Simulation summary

At the r2SCAN+rVV10 level, orthorhombic Ca2GeSe3 in Immm, #71 shows a magnetic moment of 0.00 μB/atom. At the hybrid DFT (HSE06) level, orthorhombic Nb2O3F3 in Cmm2, #35 shows a magnetic moment of 0.00 μB/atom. According to DFT (r2SCAN), tetragonal Pa2BeB10 in I4/mmm, #139 has a magnetic moment of 0.00 μB/atom. According to DFT (r2SCAN), ZrFePo in F-43m has a magnetic moment of 0.00 μB/atom. According to r2SCAN+rVV10, RbLaIn4I8 in P1 has a magnetic moment of 0.00 μB/atom. According to DFT (PBEsol), hexagonal ZrTcGe in P-62m, #189 has a magnetic moment of 0.00 μB/atom. According to hybrid DFT (HSE06), rhombohedral ScInSe3 in R3m, #160 has a magnetic moment of 0.00 μB/atom. At the DFT (r2SCAN) level, orthorhombic Sc5As4S in Immm, #71 shows a magnetic moment of 0.00 μB/atom.